Simulation summary

r2SCAN predicts that an O atom (bonded to 2 Ga and 2 Zn; 3.23 Å from the defect) at interstitial H (charge -1; as a hydroxyl; nearest metals Zn at 2.4 Å, In at 2.6 Å, In at 2.6 Å, Zn at 2.8 Å and In at 3.2 Å) in InGaZnO4 (amorphous) (remark: not checked against measurements; a learned potential made the glass; it may ionize in a larger cell; metals trap two of the electrons, and in HSE06 such forms are almost never as stable as charge +1; includes a lasting rearrangement of the glass; without the cell's charged background, about 0.2 eV higher per unit of positive charge; with the core hole its sign may differ) has an O 1s binding energy shift in the initial-state approximation, relative to the O mean in the pristine film of -0.04 eV and an O 1s BE shift (initial state only, same atom, defective minus pristine) of 0.06 eV.